DFT results

Task: estimate the HSE06 on r2SCAN+rVV10 geometries result for the 180° ferroelectric domain wall parallel to (100) in the polar orthorhombic (Pca2_1) phase of HfO₂ (with the tetragonal pattern kept and the polar layers shifted by half a cell) (remark: not checked against measurements; the top may be too high, as the path runs back on itself; no true barrier, as the top lies below an end in this method).
Answer: areal energy barrier for the whole domain wall to move by one step, oxygen not leaving its cation tetrahedron -4.0 mJ/m²

Task: estimate the LDA on r2SCAN+rVV10 geometries result for the 180° domain wall on the (110) plane in tetragonal PbTiO₃ (at -2% biaxial strain perpendicular to the polar axis) (remark: not checked against measurements; may not be converged with the cell's length).
Answer: activation energy per unit area for moving the entire domain wall one step 356.0 mJ/m²